DFT results

With DFT-PBEsol, we obtain for wurtzite GaN with Y on 16.7% of the cation sites ((0001) film at +3% biaxial strain, one quasi-random Ga40Y8N48 cell) (remark: not checked against measurements) a longitudinal bulk acoustic wave velocity along the c axis, open circuit of 6.74 km/s. With DFT-PBEsol, we obtain for wurtzite AlN doped with 16.7% La on the cation sites ((0001) growth plane, -3% biaxial strain, disorder represented by a single quasi-random Al40La8N48 supercell) (remark: not checked against measurements) a longitudinal bulk acoustic wave velocity along the c axis, open circuit of 8.80 km/s. With DFT-PBEsol, we obtain for AlN (wurtzite), Mg content 16.7% and Hf content 16.7% of cation sites (σ = 0, single SQS configuration, Al32Mg8Hf8N48) a longitudinal bulk acoustic wave velocity along the c axis, open circuit of 7.42 km/s. Calculations on wurtzite Al0.67Sc0.33N doped with 16.7% Ga on the cation sites ((0001) growth plane, +3% biaxial strain, disorder represented by a single quasi-random Al24Sc16Ga8N48 supercell) with r2SCAN+rVV10 (remark: not checked against measurements) yield a longitudinal bulk acoustic wave velocity along the c axis, open circuit of 7.95 km/s. With DFT-HSE06, we obtain for wurtzite Ga0.75Sc0.25N doped with 2.08% Lu on the cation sites (σ = 0, single SQS configuration, Ga35Sc12LuN48) (remark: not checked against measurements) a longitudinal bulk acoustic wave velocity along the c axis, open circuit of 7.23 km/s. With DFT-PBEsol, we obtain for wurtzite GaN doped with 16.7% Sb on the cation sites (σ = 0, single SQS configuration, Ga40Sb8N48) (remark: not checked against measurements; the gap is narrow, which makes responses unsure) a longitudinal bulk acoustic wave velocity along the c axis, open circuit of 6.74 km/s. Calculations on wurtzite AlN doped with 8.33% B on the cation sites ((0001) growth plane, +2% biaxial strain, disorder represented by a single quasi-random Al44B4N48 supercell) with r2SCAN+rVV10 (remark: not checked against measurements) yield a longitudinal bulk acoustic wave velocity along the c axis, open circuit of 10.84 km/s. Calculations on AlN (wurtzite), Mg content 16.7% and Ti content 16.7% of cation sites ((0001) growth plane, -1% biaxial strain, disorder represented by a single quasi-random Al32Mg8Ti8N48 supercell) with DFT-PBEsol (remark: not checked against measurements) yield a longitudinal bulk acoustic wave velocity along the c axis, open circuit of 9.33 km/s. Calculations on wurtzite AlN with Ga on 12.5% of the cation sites and La on 12.5% of the cation sites (stress-free, one quasi-random Al36Ga6La6N48 cell) with r2SCAN+rVV10 yield a longitudinal bulk acoustic wave velocity along the c axis, open circuit of 8.71 km/s. With r2SCAN+rVV10, we obtain for wurtzite AlN with Y on 8.33% of the cation sites, with the dopants filling adjacent basal planes in turn (stress-free, Al44Y4N48 cell) a longitudinal bulk acoustic wave velocity along the c axis, open circuit of 10.13 km/s. With DFT-r2SCAN, we obtain for wurtzite-structure AlN with 6.25% anion-site occupancy by oxygen and 2.08% charge-compensating metal-site vacancies ((0001) film, ε_biaxial = +1%, Al47N45O3 per cell) (remark: not checked against measurements) a longitudinal bulk acoustic wave velocity along the c axis, open circuit of 10.73 km/s. With DFT-HSE06, we obtain for GaN (wurtzite), Zn content 8.33% and Ti content 8.33% of cation sites (σ = 0, single SQS configuration, Ga40Zn4Ti4N48) (remark: not checked against measurements) a longitudinal bulk acoustic wave velocity along the c axis, open circuit of 7.83 km/s. With DFT (LDA), we obtain for silicon-doped wurtzite Al0.75Sc0.25N (6.25% of the cation sites) with 2.08% compensating cation vacancies ((0001) growth plane, -1% biaxial strain, disorder represented by a single quasi-random Al32Sc12Si3N48 supercell) (remark: not checked against measurements) a longitudinal bulk acoustic wave velocity along the c axis, open circuit of 9.16 km/s. With r2SCAN+rVV10, we obtain for wurtzite AlN with Mg on 16.7% of the cation sites and Si on 16.7% of the cation sites ((0001) film at +3% biaxial strain, one quasi-random Al32Mg8Si8N48 cell) (remark: not checked against measurements) a longitudinal bulk acoustic wave velocity along the c axis, open circuit of 10.05 km/s. With DFT (LDA), we obtain for wurtzite GaN with In on 33.3% of the cation sites ((0001) film at +2% biaxial strain, one quasi-random Ga32In16N48 cell) (remark: not checked against measurements) a longitudinal bulk acoustic wave velocity along the c axis, open circuit of 6.91 km/s. Calculations on wurtzite Al0.75Sc0.25N doped with 8.33% In on the cation sites (σ = 0, single SQS configuration, Al32Sc12In4N48) with DFT-PBEsol yield a longitudinal bulk acoustic wave velocity along the c axis, open circuit of 8.47 km/s. Calculations on wurtzite GaN doped with 4.17% B on the cation sites (σ = 0, single SQS configuration, Ga46B2N48) with r2SCAN+rVV10 (remark: not checked against measurements) yield a longitudinal bulk acoustic wave velocity along the c axis, open circuit of 8.29 km/s. Calculations on zirconium-doped wurtzite Al0.75Sc0.25N (6.25% of the cation sites) with 2.08% compensating cation vacancies ((0001) growth plane, -1% biaxial strain, disorder represented by a single quasi-random Al32Sc12Zr3N48 supercell) with DFT-r2SCAN (remark: not checked against measurements) yield a longitudinal bulk acoustic wave velocity along the c axis, open circuit of 8.84 km/s. Calculations on hafnium-doped wurtzite AlN (6.25% of the cation sites) with 2.08% compensating cation vacancies ((0001) growth plane, 0% biaxial strain, disorder represented by a single quasi-random Al44Hf3N48 supercell) with DFT (LDA) (remark: not checked against measurements) yield a longitudinal bulk acoustic wave velocity along the c axis, open circuit of 9.38 km/s. With DFT-HSE06, we obtain for wurtzite GaN with Lu on 41.7% of the cation sites (stress-free, one quasi-random Ga28Lu20N48 cell) (remark: not checked against measurements) a longitudinal bulk acoustic wave velocity along the c axis, open circuit of 5.36 km/s. Calculations on wurtzite GaN with La on 8.33% of the cation sites ((0001) film at +2% biaxial strain, one quasi-random Ga44La4N48 cell) with r2SCAN+rVV10 (remark: not checked against measurements) yield a longitudinal bulk acoustic wave velocity along the c axis, open circuit of 7.32 km/s. Calculations on wurtzite Al0.67Sc0.33N doped with 16.7% B on the cation sites ((0001) growth plane, +1% biaxial strain, disorder represented by a single quasi-random Al24Sc16B8N48 supercell) with r2SCAN+rVV10 (remark: not checked against measurements) yield a longitudinal bulk acoustic wave velocity along the c axis, open circuit of 8.33 km/s. Calculations on wurtzite GaN doped with 8.33% Nd on the cation sites (σ = 0, single SQS configuration, Ga44Nd4N48) with r2SCAN+rVV10 (remark: not checked against measurements) yield a longitudinal bulk acoustic wave velocity along the c axis, open circuit of 7.44 km/s. With DFT-PBEsol, we obtain for wurtzite AlN doped with 41.7% In on the cation sites (σ = 0, single SQS configuration, Al28In20N48) a longitudinal bulk acoustic wave velocity along the c axis, open circuit of 7.82 km/s.